Compound	Space group	Functional	Remark	ΔEf [eV/atom]
Ti3RuCN3	R3m	HSE06 hybrid DFT	doubtful: it includes the strain energy of another functional's geometry	-1.18